Computed values

hexagonal Ti₅Zr in P6̄2m by optB88-vdW (remark: doubtful: it includes the strain energy of another functional's geometry) -> heat of formation 0.03 eV per atom
ZrTi2Se6 in R-3, +4.5% biaxial strain in the (0001) plane by r²SCAN+D3(BJ) -> volume per atom 24.6 Å³ per atom
tetragonal CuIn₃As₂S₂ in P4̄m2 by HSE06 -> C44 36.58 GPa, Poisson's ratio (Hill) 0.304, polycrystalline longitudinal sound velocity 4.365 km/s, polycrystalline transverse sound velocity 2.315 km/s, θD^el 263.8 K
AgNi2In in P63/mmc by OFR2 (remark: doubtful: the average over energy may be far from the value at the Fermi level itself, and can even change the other way) -> average DOS within approximately ±0.2 eV of the Fermi level 0.648 states/eV per atom
cubic MgY₃O in Pm3̄m by vdW-DF3-opt2 -> Poisson's ratio (Hill) 0.222, polycrystalline longitudinal sound velocity 5.489 km/s, polycrystalline transverse sound velocity 3.281 km/s, θD^el 385.2 K
trigonal Cs₂Y₂S₃Te in P3m1 by SCAN -> CBM effective mass 0.51 m_0
ScNbS4 in P2/c by PBEsol -> K0 75 GPa
tetragonal LaNiBN in P4/nmm by r²SCAN+rVV10 -> average DOS within approximately ±0.2 eV of the Fermi level 0.428 states/eV per atom
hexagonal BaCa₅Sr₂Ta₄O₁₈ in P6̄ by r2SCAN -> average electronic part of the relative permittivity 3.434, static refractive index n(0) averaged over directions 1.853, extraordinary minus ordinary refractive index -0.123
cubic MgAl in Pm3̄m by PBEsol -> average DOS within approximately ±0.2 eV of the Fermi level 0.366 states/eV per atom, avg. Fermi velocity vF 13.16 10⁵ m/s
zinc-blende ZnSe in F4̄3m, pressurized to 0.5 GPa by optB88-vdW -> calculated Eg^dir 1.084 eV; vs experiment: ZnSe (zincblende, F-43m) at ambient pressure: band gap = 2.82 eV (0 K)
monoclinic Sc₂CuAl₃ in Cm, with the lattice vectors of Y₂CuAl₃ by rev-vdW-DF2 -> average DOS within approximately ±0.2 eV of the Fermi level 0.744 states/eV per atom
tetragonal ordered Mg₀.₂₅Zn₀.₇₅Se in P4̄m2, with the lattice vectors of MgZn₃S₄ by r2SCAN (remark: without LO-TO splitting) -> highest-frequency Γ mode without LO–TO splitting 399 1/cm
tetragonal TiTaWPt in P4mm by MACE-MPA-0 (machine-learned potential) -> volume per atom 16.4 Å³ per atom
tetragonal K₂Li₂SSe in P4mm by PBEsol -> volume per atom 22.4 Å³ per atom
Pt2InF8 in C2/m by rVV10 (remark: doubtful: two programs disagree under rVV10) -> volume per atom 14.6 Å³ per atom